DFT results

With vdW-DF-cx, we obtain for an Al-for-Si substitution (Al_Si) (site 1 of 8) in rhombohedral Sn3Si4 in R3m (x_Al = 4.17%) a density of states within about 0.4 eV of the Fermi energy of 0.178 states/eV per atom.